Computed values

The (11-20) surface of BaSrIrGa in R3m (4.3 Å film) was studied in DFT-PBEsol, where its specific surface energy equals 0.57 J/m^2.
Within GAM, GaBaLiP2 (1 0 0) in #12 (thickness t = 10.8 Å) (remark: doubtful: it includes the strain energy of another functional's geometry) is found to have a specific surface energy of 0.79 J/m^2.